DFT results

Crystal, System, Method, Remark, Result
amorphous SiO2 with 4.1 OH/nm², "reaction O-H* + Zr(NMe2)4 → O-Zr(NMe2)3* + HNMe2 (Zr(NMe2)4 = tetrakis(dimethylamido)zirconium) at a full inhibitor layer of (dimethylamino)trimethylsilane (bound by SiMe3(NMe2) + H* → SiC3H9* + C2H7N; 2.8 per nm²), 1.45 nm² periodic slab, gas held at 10 Pa", transition-state theory on r2SCAN+rVV10, not checked against measurements; one patch of a glass that a learned potential made; the slab has a lower form; with estimated vibrations, "common logarithm of the net per-site reaction rate in s⁻¹ at 150 °C, competition from other reactions ignored -15.7; common logarithm of the net per-site reaction rate in s⁻¹ at 250 °C, competition from other reactions ignored -13.9; common logarithm of the net per-site reaction rate in s⁻¹ at 350 °C, competition from other reactions ignored -12.7"
"amorphous Si3N4 film surface with NH2 and NH site densities of 4.3 and 4.3 nm⁻², respectively", "reaction C5HF6O2* + H2 → Hhfac + H* at a full inhibitor layer of hexafluoroacetylacetone (enol) (bound by Hhfac + NH2* → C5HO2F6* + NH3; 1.7 per nm²), 1.16 nm² periodic slab, gas held at 10 Pa", transition-state theory on ωB97M-V//r2SCAN+rVV10, r2SCAN+rVV10 missed its lab check on layers' densities and losses; its edge-sharing tetrahedra may be unusually reactive; one patch of a glass that a learned potential made; the slab has a lower form, "common logarithm of the net per-site reaction rate in s⁻¹ at 150 °C, competition from other reactions ignored -25.4; common logarithm of the net per-site reaction rate in s⁻¹ at 250 °C, competition from other reactions ignored -20.2; common logarithm of the net per-site reaction rate in s⁻¹ at 350 °C, competition from other reactions ignored -16.7; common logarithm of the net per-site reaction rate in s⁻¹ at 450 °C, competition from other reactions ignored -14.1"